β-Si3N4, Pt interstitial, neutral, 1e20 defects/cm³, averaged over directions | PBEsol (partly with r²SCAN force constants) + T-matrix and Boltzmann transport (remark: the same calculation in r2SCAN missed its lab check; may not be converged in the phonon mesh; the change in the bonds probably reaches beyond the atoms calculated; this method makes the pure crystal's conductivity far too high) | lattice thermal conductivity at 200 K 105 W/(m K) | lattice thermal conductivity at 400 K 64.6 W/(m K) | lattice thermal conductivity at 600 K 45.5 W/(m K)
3C-SiC, Pb dopant on a C site, charge +3, 3 unpaired electrons, no free-carrier scattering, 1e20 defects/cm³ | HSE06 (partly with r²SCAN force constants) + T-matrix and Boltzmann transport (remark: the same calculation in r2SCAN missed its lab check on dopants that give free carriers; the defect's scattering is probably a little low; leaves out scattering by the defect's spin or reorientation; from a small supercell, whose images affect the defect strongly) | lattice thermal conductivity at 200 K 171 W/(m K) | lattice thermal conductivity at 400 K 131 W/(m K) | lattice thermal conductivity at 600 K 103 W/(m K)
ZnTe, N dopant on a Te site, charge -1, no free-carrier scattering, 1e20 defects/cm³ | r²SCAN + T-matrix and Boltzmann transport (remark: this method missed its lab check on dopants that give free carriers; the defect's scattering is probably a little low) | lattice thermal conductivity at 200 K 17.4 W/(m K) | lattice thermal conductivity at 400 K 9.56 W/(m K) | lattice thermal conductivity at 600 K 6.33 W/(m K)